Simulation summary

| Crystal | Space group | Theory | Remark | Enthalpy of mixing ΔH_mix from the C2/m end members Nb3WO8 and Ta3WO8 [meV/atom] |
|---|---|---|---|---|
| Ta2NbWO8 | P-1 | PET-OMAD-S (machine-learned potential) | doubtful: the cell and its end members may not have kept one structure | -5.093 |
| WNb2TaO8 | P-1 | PBE | doubtful: the cell and its end members may not have kept one structure | -1.252 |